DFT results

WO2 (tungsten dioxide) (space group I41/amd) / r2SCAN meta-GGA / magnetic moment per atom 0.0 Bohr magnetons per atom